Task: estimate the DFT-PBEsol result for triclinic ordered Ag2Cd0.5Hg0.5SnS2Se2 (space group #1).
Answer: formation energy referenced to the C2 phases of Ag2CdSnS2Se2 and Ag2HgSnS2Se2 -0.027 meV per atom